formula & space group & case & method & remark & result \\
\hline
amorphous indium gallium zinc oxide with an atomic ratio of In:Ga:Zn = 1:2:1 & - & Zn atom (neighbours O at 1.92, 1.92, 2.08 and 2.09 Å; nearest metal In at 3.21 Å; 2.5 Å from the defect) at interstitial H (charge +1; as a hydroxyl; nearest metals Zn at 2.5 Å, Zn at 2.5 Å, Zn at 2.5 Å, Ga at 3.2 Å and Ga at 3.2 Å) & r²SCAN & not checked against measurements; a learned potential made the glass; without the cell's charged background, about 0.2 eV higher per unit of positive charge; with the core hole its sign may differ & Zn 1s binding energy shift in the initial-state approximation, relative to the Zn mean in the pristine film 0.34 eV; initial-state Zn 1s core-level shift (CLS) from the same atom's binding energy in the pristine structure 0.36 eV \\
gaseous SrCl2⁺ & - & doublet, cation of: strontium dichloride & ωB97X-D3(BJ) & - & zero-point vibrational energy 0.048 eV \\
MgF2(110) & - & reaction Mg* + 2 F* + Hhfac(g) → Mg vacancy + MgF(hfac)(g) + HF(g) at a top Mg atom (originally bonded to 5 F), 1.58 nm² cell & rev-vdW-DF2//r²SCAN+rVV10 & r2SCAN+rVV10 missed its lab check on which materials etch & overall reaction energy, normalized per atom removed 4.64 eV \\
reduced-density amorphous InGaZnO₄ (ρ = 5.24 g cm⁻³) & - & O atom (bonded to 1 In, 1 Ga and 1 Zn; 3.88 Å from the defect) at an O vacancy holding one H (charge +1; as H on metal; the missing O was bonded to 1 In, 1 Ga and 1 Zn; nearest metals Zn at 1.8 Å, In at 2.0 Å, Ga at 2.8 Å, Zn at 3.0 Å and Zn at 3.3 Å) & HSE06 on r²SCAN geometries & such values missed their lab check; a learned potential made the glass; the structure isn't a minimum in HSE06 & ¹⁷O quadrupolar coupling constant C_Q 5.01 MHz \\
H scission step AlH₂(N(CH₃)₃)* → AlH(N(CH₃)₃)* + H* on the (111) facet of Ni & - & - & rev-vdW-DF2 & this method missed its lab check & Ea from the adsorbed reactant 0.02 eV \\
gaseous GaH3(SMe2) & - & name: (dimethyl sulfide)trihydridogallium & ωB97M-V//ωB97X-D3(BJ) & not checked against measurements; DFT may falsely share the charge between the ion's pieces & ionization energy (adiabatic, cation in loosely held pieces) 8.65 eV \\
gaseous RhMe & - & name: methylrhodium & ωB97M-V//ωB97X-D3(BJ) & - & Rh 5s AO contribution to the excess-electron MO (optimized anion) 69 %; Rh 4d AO contribution to the excess-electron MO (optimized anion) 25 %; root-mean-square radius of the excess electron's orbital at the optimized anion geometry 2.2 Å \\
RuAl (ruthenium aluminide) & No. 221 & substitutional Si on the Al sublattice at an anti-phase boundary on (110), 1/2[11̄1] translation, with the structure then moved off ideal parallel to the fault plane & RPBE on r²SCAN geometries & not checked against measurements & segregation energy at the site closest to the fault plane (negative = bound) 0.230 eV; E_seg at the most stable site near the fault, negative for binding 0.023 eV \\